First-principles data

HSE06@PBE gives a (100) slab of Mg₃H₂Cl₄ (about 7 Å thick (on the ordered crystal's own axes)) a calculated bandgap of 5.68 eV.
r²SCAN+D3(BJ)-ATM predicts that a two-dimensional structure of HfSrTe₆ in Amm2 (1 layer) (remark: doubtful) has a work function φ of 4.53 eV.